compound; space group; method; unit-cell edge length a [Å]; experimental value
Cr2ZnO4; Fd-3m, #227; PBE+U; 8.427; a = 8.33 Å (H1_1 (spinel type), diffraction)